Computed values

- a-GaZnO (Ga:Zn = 1:2), O atom (bonded to 1 Ga and 3 Zn at 1.90 to 2.30 Å) (the lower in coupling of 2 such), defect-free, melt-quenched sample 5: HSE06 on r²SCAN geometries (remark: such values missed their lab check; a learned potential made the glass) quadrupole coupling C_Q of ¹⁷O 2.43 MHz
- amorphous In-Ga-Zn-O (In:Ga:Zn = 1:3:2), O atom (bonded to 2 Ga and 1 Zn; to 1 In, 2 Ga and 1 Zn without the defect; 3.66 Å from the defect) at an O vacancy holding one H (charge -1; as H on metal; the missing O was bonded to 2 In, 1 Ga and 1 Zn; nearest metals Ga at 2.1 Å, In at 2.2 Å, Zn at 2.2 Å, In at 2.4 Å and Zn at 3.2 Å): r²SCAN (remark: such values missed their lab check; a learned potential made the glass; it may ionize in a larger cell; metals trap two of the electrons, and in HSE06 such forms are almost never as stable as charge +1) quadrupole coupling C_Q of ¹⁷O 4.39 MHz, field-gradient asymmetry η 0.74